DFT-PBEsol gives Al (aluminum) (Fm-3m) (fully relaxed (110)[1-10] shear deformation) (remark: past the first instability in r2SCAN) a true shear stress (at 21% shear strain) of 5.30 GPa, a true shear stress (at 22.8% shear strain) of 5.16 GPa and a true shear stress (at 24.5% shear strain) of 4.39 GPa.

DFT-PBEsol predicts that InP (F-43m) (under a constant hydrostatic pressure of 4 GPa, in shear on (111) along [11-2], other stresses relaxed, stress and strain counted from the hydrostatic state) has a true shear stress (at 1.4% shear strain) of 0.34 GPa, a true shear stress (at 3.5% shear strain) of 0.79 GPa, a true shear stress (at 7% shear strain) of 1.46 GPa, a true shear stress (at 10.5% shear strain) of 2.02 GPa, a true shear stress (at 14% shear strain) of 2.46 GPa and a true shear stress (at 17.5% shear strain) of 2.81 GPa.

DFT-r2SCAN gives ordered In-for-Ga substitution (1 per 6 Ga sites) in GaN (gallium(III) nitride) (P6₃mc) (wurtzite-type, uncharged Ga₅InN₆ cell in space group P31m, under pure shear stress along [-12-10] on (10-10), remaining stresses relaxed) a true shear stress (at 1.4% shear strain) of 1.42 GPa, a true shear stress (at 3.5% shear strain) of 3.51 GPa, a true shear stress (at 7% shear strain) of 6.82 GPa, a true shear stress (at 10.5% shear strain) of 9.90 GPa, a true shear stress (at 14% shear strain) of 12.6 GPa and a true shear stress (at 17.5% shear strain) of 14.8 GPa.

DFT-PBEsol predicts that an ordered alloy with Zn on 1 of 16 Si sites in Si (Fd-3m) (neutral Si15Zn cell of symmetry F-43m, in shear on (111) along [11-2], other stresses relaxed) has a true shear stress (at 21% shear strain) of 5.15 GPa, a true shear stress (at 24.5% shear strain) of 5.40 GPa, a true shear stress (at 28% shear strain) of 5.65 GPa, a true shear stress (at 31.5% shear strain) of 5.62 GPa and a true shear stress (at 35% shear strain) of 5.28 GPa.

RPBE predicts that ordered Ga-for-Al substitution (1 per 6 Al sites) in AlN (aluminum nitride) (P6₃mc) (wurtzite-type, uncharged Al₅GaN₆ cell in space group P31m, under pure shear stress along [-12-10] on (10-10), remaining stresses relaxed) has a true shear stress (at 1.4% shear strain) of 1.66 GPa, a true shear stress (at 3.5% shear strain) of 4.10 GPa, a true shear stress (at 7% shear strain) of 7.98 GPa, a true shear stress (at 10.5% shear strain) of 11.4 GPa, a true shear stress (at 14% shear strain) of 14.4 GPa and a true shear stress (at 17.5% shear strain) of 16.6 GPa.

DFT-PBEsol predicts that HfO2 (P21/c) (baddeleyite structure, axes a < b < c, β = 100°, in shear on (110) along [00-1], other stresses relaxed) has a true shear stress (at 12.2% shear strain) of 8.26 GPa, a true shear stress (at 12.7% shear strain) of 8.01 GPa and a true shear stress (at 13.1% shear strain) of 7.32 GPa.

RPBE predicts that GaAs (F-43m) (in shear on (110) along [1-10], other stresses relaxed) has a true shear stress (at 42% shear strain) of 5.94 GPa and a true shear stress (at 45.5% shear strain) of 5.74 GPa.

DFT-PBEsol predicts that ZrB2 (P6/mmm) (AlB2-type structure, in shear on (0001) along [1-100], other stresses relaxed) has a true shear stress (at 1.4% shear strain) of 3.73 GPa, a true shear stress (at 3.5% shear strain) of 9.26 GPa, a true shear stress (at 7% shear strain) of 18.0 GPa, a true shear stress (at 10.5% shear strain) of 26.0 GPa, a true shear stress (at 14% shear strain) of 32.7 GPa and a true shear stress (at 17.5% shear strain) of 37.9 GPa.

DFT-r2SCAN gives SiC (P63mc) (4H polytype, in shear on (11-22) along [11-2-3], other stresses relaxed) a true shear stress (at 1.4% shear strain) of 2.70 GPa, a true shear stress (at 3.5% shear strain) of 6.91 GPa, a true shear stress (at 7% shear strain) of 14.2 GPa, a true shear stress (at 10.5% shear strain) of 21.7 GPa, a true shear stress (at 14% shear strain) of 29.3 GPa and a true shear stress (at 17.5% shear strain) of 36.8 GPa.

RPBE predicts that NiAl (nickel monoaluminide) (Pm-3m) (fully relaxed (123)[-1-11] shear deformation) has a true shear stress (at 1.4% shear strain) of 0.59 GPa, a true shear stress (at 3.5% shear strain) of 1.35 GPa, a true shear stress (at 7% shear strain) of 2.42 GPa, a true shear stress (at 10.5% shear strain) of 3.31 GPa, a true shear stress (at 14% shear strain) of 4.08 GPa and a true shear stress (at 17.5% shear strain) of 4.72 GPa.

DFT-r2SCAN predicts that C (Fd-3m) (under a constant hydrostatic pressure of 8 GPa, in shear on (111) along [11-2], other stresses relaxed, stress and strain counted from the hydrostatic state) has a true shear stress (at 1.4% shear strain) of 7.44 GPa, a true shear stress (at 3.5% shear strain) of 18.3 GPa, a true shear stress (at 7% shear strain) of 35.2 GPa, a true shear stress (at 10.5% shear strain) of 50.5 GPa, a true shear stress (at 14% shear strain) of 64.2 GPa and a true shear stress (at 17.5% shear strain) of 76.1 GPa.